Calculated properties

Task: estimate the HSE06 result for SnRhCrO6 (P4_2nm).
Answer: computed Eg 0.2 eV

Task: estimate the r2SCAN result for NbTeO5 (P1).
Answer: second-order elastic constant C11 130 GPa, second-order elastic constant C12 74.7 GPa, second-order elastic constant C13 52.6 GPa, second-order elastic constant C22 233 GPa, second-order elastic constant C23 104 GPa and second-order elastic constant C33 268 GPa

Task: estimate the r2SCAN result for RhCoMn2Ti2Si2 (P-4m2).
Answer: Rh 4d orbital occupancy per atom 8.3, VBM-referenced center of mass of the occupied Rh 4d partial DOS -3.98 eV, Si 3p orbital occupancy per atom 3.1 and VBM-referenced center of mass of the occupied Si 3p partial DOS -4.47 eV

Q: What does r2SCAN+U give for Mn2La2BaO7 (I4/mmm)?
A: The Ba 5p orbital occupancy per atom is 5.9, the DOS-weighted average of E − EF over occupied Ba 5p states is -12.22 eV, the La 5d orbital occupancy per atom is 1.2, the DOS-weighted average of E − EF over occupied La 5d states is -4.24 eV, the La 4f orbital occupancy per atom is 0.2 and the DOS-weighted average of E − EF over occupied La 4f states is -3.43 eV.

Q: What does r2SCAN give for Sn4Zn4La3 (Immm)?
A: The CIELAB lightness L* is 76, the CIELAB a* is -1, the CIELAB yellow-blue coordinate b* is -2 and the C* is 2.

Q: What does r2SCAN give for Ag5Y4Ca (P4/mmm)?
A: The shear modulus G is 27.0 GPa, the Young's modulus E is 71.0 GPa, the Poisson's ratio σ is 0.31, the density is 6.44 g cm⁻³, the inverse volume compressibility is 63.0 GPa and the universal anisotropic index is 0.07.

Q: What does r2SCAN give for CdLi2SiO4 (Pnma)?
A: The electron effective mass is 0.45 mₑ.

Q: What does r2SCAN+rVV10 give for AuSbSe (Pc)?
A: The average Bader volume of Au is 24.6 Å³, the average Bader volume of Sb is 26.6 Å³ and the average Bader volume of Se is 26.8 Å³.